DFT results

compound; case; method; remark; F 1s core-level shift (CLS) from the line of F bound to Si in gas-phase SiF4 [eV]; initial-state contribution to the fluorine 1s chemical shift from fluorine bonded to silicon in SiF4 vapour [eV]; electronic relaxation part of the fluorine 1s XPS shift, referenced to F attached to Si in SiF4 vapour [eV]
aminated (001)-oriented monoclinic HfO2 with surface densities of 3.8 nm⁻² for bridging NH2 and 3.8 nm⁻² for bridging OH; "F atom (bonded to Si; one of 2 alike) of intact adsorbed SiF4, surface coverage 0.95 nm⁻²"; r2SCAN ΔSCF on r2SCAN+rVV10 geometries; "not checked against measurements; the surface is metastable, as it has a lower form"; -4.61; -2.81; -1.80